HSE06 predicts that phosphorus on the silicon site adjacent to a carbon self-interstitial in 4H-silicon carbide in P63mc, hexagonal (in its lowest form at each charge) (remark: the spin is unsure; not checked against measurements) has a change in defect formation energy at -1.5% volumetric strain under hydrostatic deformation, charge state +1, Fermi level at the VBM of 230 meV, a change in defect formation energy at +1.5% volumetric strain under hydrostatic deformation, charge state +1, Fermi level at the VBM of -223 meV, a change in defect formation energy at +2% biaxial strain in the (001) plane for charge state +1, with the Fermi level at the VBM of -407 meV, a formation enthalpy change of the defect in charge state +1 with uniaxial loading along [100] to -1% strain, preferred orientation, Fermi energy at the valence-band edge of 77 meV and a formation enthalpy change of the defect in charge state +1 with uniaxial loading along [100] to +1% strain, preferred orientation, Fermi energy at the valence-band edge of -107 meV.